First-principles data

| crystal | space group | system | functional | result |
|---|---|---|---|---|
| monoclinic Cd₂Ge₂AsP₃ | C2 | absolute temperature 600 K | r²SCAN | phonon thermal conductivity 4.7 W/(m·K); lattice contribution to thermal conductivity in the isotopically pure limit 4.7 W/(m·K); lattice thermal conductivity including grain-boundary scattering (100 nm grains) 2.2 W/(m·K); lattice heat diffusivity 2.7 mm²/s; volumetric specific heat at constant volume 1.75 MJ/(m³ K); anharmonic phonon linewidth as a percentage of phonon frequency (weighted by heat capacity) 2.0 |
| CuVO3F | P-1 | at 600 K | r²SCAN | cubic anharmonic force as a percentage of the harmonic force at classical thermal displacements 22; four-phonon percentage of the total scattering rate of heat-carrying phonons 16; coherence contribution to lattice thermal conductivity in percent 26 |
| tetragonal CaTaIr₂Al | I-4m2 | - | r²SCAN | plasma frequency along the a axis 3.6 eV; c-axis plasma frequency 3.9 eV |
| tetragonal MnCoAl₂ | P4/mmm | - | r²SCAN | pressure coefficient of the highest-frequency mode 6.7 cm-1/GPa; Grüneisen parameter of the highest-frequency mode 2.24; lowest mode Grüneisen parameter γi, excluding modes below 50 cm-1 1.32; bulk modulus of elasticity 119 GPa |